| crystal | symmetry | case | theory | remark | formation energy with the Fermi level at midgap [eV] | thermodynamically stable charge state at E_F = E_VBM + E_g/2 [e] |
|---|---|---|---|---|---|---|
| h-BN | P63/mmc | Pb on B's site, with the pure elements as reservoirs | rev-vdW-DF2 with HSE06 band edges | not converged with the cell's size; not checked against measurements | 8.00 | -1 |